Compound  Space group  Case  Method  Remark  Result
orthorhombic Mg3TeSe2  Cmc21  temperature: 300, grain: 20  DFT (r2SCAN)  -  lattice thermal conductivity in its best direction at 300 K by the Boltzmann equation in r2SCAN 11.22 W/(m K); mean lattice thermal conductivity with one isotope of each element at 300 K by the Boltzmann equation in r2SCAN 10.10 W/(m K); share of the heat-carrying phonons' scattering that is by four-phonon collisions at 300 K by the Boltzmann equation in r2SCAN 12.9 %; free path beyond which half of the heat is carried at 300 K by the Boltzmann equation in r2SCAN 101.8 nm; lattice thermal conductivity along a at 300 K by the Boltzmann equation in r2SCAN 8.56 W/(m K); lattice thermal conductivity along b at 300 K by the Boltzmann equation in r2SCAN 8.99 W/(m K)
InMoO3  P-1  temperature: 300  DFT (r2SCAN)  without scattering by spins  lattice thermal conductivity in its best direction at 300 K by the Boltzmann equation in r2SCAN 4.00 W/(m K); mean lattice thermal conductivity with one isotope of each element at 300 K by the Boltzmann equation in r2SCAN 3.38 W/(m K); lattice thermal conductivity along a at 300 K by the Boltzmann equation in r2SCAN 3.29 W/(m K); lattice thermal conductivity along b at 300 K by the Boltzmann equation in r2SCAN 2.60 W/(m K); lattice thermal conductivity along c at 300 K by the Boltzmann equation in r2SCAN 3.59 W/(m K)
cubic PtGeTe  P213  -  r2SCAN+rVV10  -  lattice thermal conductivity in its best direction at 300 K by the Boltzmann equation in r2SCAN 16.50 W/(m K)
monoclinic NaPO3 (sodium metaphosphate)  P21/c  -  DFT (r2SCAN)  -  lattice thermal conductivity in its best direction at 300 K by the Boltzmann equation in r2SCAN 1.38 W/(m K)
Li4OsH6  R-3c  -  DFT (r2SCAN)  -  lattice thermal conductivity in its best direction at 300 K by the Boltzmann equation in r2SCAN 5.32 W/(m K)
monoclinic HgCd2S3  Cc  -  DFT (r2SCAN)  -  lattice thermal conductivity in its best direction at 300 K by the Boltzmann equation in r2SCAN 1.31 W/(m K)
trigonal GaSiO3  P-31m  -  DFT (r2SCAN)  -  lattice thermal conductivity in its best direction at 300 K by the Boltzmann equation in r2SCAN 29.21 W/(m K)
monoclinic Sn5O6  P21/c  -  r2SCAN+rVV10  -  lattice thermal conductivity in its best direction at 300 K by the Boltzmann equation in r2SCAN 6.38 W/(m K)
orthorhombic TaI2Cl2  Immm  -  r2SCAN+rVV10  -  lattice thermal conductivity in its best direction at 300 K by the Boltzmann equation in r2SCAN 5.39 W/(m K)
stannite-type CuZn2GaS4  -  -  r2SCAN+rVV10  -  lattice thermal conductivity in its best direction at 300 K by the Boltzmann equation in r2SCAN 18.31 W/(m K)
tetradymite-type Bi2Te2Se  -  -  r2SCAN+rVV10  -  lattice thermal conductivity in its best direction at 300 K by the Boltzmann equation in r2SCAN 2.44 W/(m K)
ilmenite-type sodium bismuthate(V)  -  -  DFT (r2SCAN)  -  lattice thermal conductivity in its best direction at 300 K by the Boltzmann equation in r2SCAN 6.53 W/(m K)
CdZn2O3  Imm2  -  DFT (r2SCAN)  -  lattice thermal conductivity in its best direction at 300 K by the Boltzmann equation in r2SCAN 19.37 W/(m K)
monoclinic SnW2O8  P2/c  -  DFT (r2SCAN)  -  lattice thermal conductivity in its best direction at 300 K by the Boltzmann equation in r2SCAN 10.96 W/(m K)
monoclinic CuIn5Se4S4  C2  temperature: 300  DFT (r2SCAN)  -  lattice thermal conductivity in its best direction at 300 K by the Boltzmann equation in r2SCAN 4.66 W/(m K); mean lattice thermal conductivity with one isotope of each element at 300 K by the Boltzmann equation in r2SCAN 4.04 W/(m K); share of the heat-carrying phonons' scattering that is by four-phonon collisions at 300 K by the Boltzmann equation in r2SCAN 17.4 %; free path beyond which half of the heat is carried at 300 K by the Boltzmann equation in r2SCAN 69.4 nm; lattice thermal conductivity along a at 300 K by the Boltzmann equation in r2SCAN 3.66 W/(m K); lattice thermal conductivity along b at 300 K by the Boltzmann equation in r2SCAN 4.66 W/(m K)
orthorhombic Sr5Ag2O8  Immm  temperature: 300  DFT (r2SCAN)  -  lattice thermal conductivity in its best direction at 300 K by the Boltzmann equation in r2SCAN 5.35 W/(m K); mean lattice thermal conductivity with one isotope of each element at 300 K by the Boltzmann equation in r2SCAN 3.32 W/(m K); share of the heat-carrying phonons' scattering that is by four-phonon collisions at 300 K by the Boltzmann equation in r2SCAN 17.3 %; free path beyond which half of the heat is carried at 300 K by the Boltzmann equation in r2SCAN 8.3 nm; lattice thermal conductivity along a at 300 K by the Boltzmann equation in r2SCAN 5.35 W/(m K); lattice thermal conductivity along b at 300 K by the Boltzmann equation in r2SCAN 2.76 W/(m K)